{"formula": "Zn₂PdBr₆", "sg": "C2/m", "xc": "optB86b-vdW", "density [g/cm³]": 4.43, "energy above competing phases [meV/atom]": 40}
{"formula": "MoPt₃P₅", "sg": "P3m1", "xc": "r²SCAN+rVV10", "density [g/cm³]": 9.26, "energy above competing phases [meV/atom]": 346, "cohesive energy [eV/atom]": 5.07, "states at Fermi level [per eV per atom]": 0.30}
{"formula": "Si₂CO₂", "sg": "P1", "xc": "r²SCAN+rVV10", "density [g/cm³]": 2.47, "energy above competing phases [meV/atom]": 74, "cohesive energy [eV/atom]": 6.50}
{"formula": "IrMo₃Te₅", "sg": "P1̄", "xc": "DFT (r2SCAN)", "density [g/cm³]": 7.31, "energy above competing phases [meV/atom]": 0, "cohesive energy [eV/atom]": 4.24, "states at Fermi level [per eV per atom]": 0.26}